{"compound": "bare Mo(110)", "system": "reaction RuCpEt(CO)2 → Ru(C5H5)(CO)2* + Et* (RuCpEt(CO)2 = dicarbonyl(cyclopentadienyl)(ethyl)ruthenium), 1.12 nm² cell", "method": "r²SCAN+rVV10", "Ru–C separation at the saddle point for the bond that breaks [Å]": 2.40, "lower bound on ν_imag of the transition state [1/cm]": 238}